First-principles data

[Zr(C<sub>6</sub>H<sub>8</sub>N<sub>3</sub>O<sub>2</sub>)(OH)<sub>3</sub>] in water, distorted octahedral, singlet, ligand bound by 1 amine N, 1 carboxyl O and 1 ring N, protonated at ring N; ligand, in any protonation state: L-histidinate
functional: ωB97M-V/SMD//B3LYP-D4 with no outer waters
intrinsic atomic orbital charge on Zr: 1.67 e
intrinsic atomic orbital charge on the L-histidinate ligand: -0.28 e
mean intrinsic atomic orbital charge per hydroxide ligand: -0.46 e
intrinsic atomic orbital charge on the most positive H: 0.398 e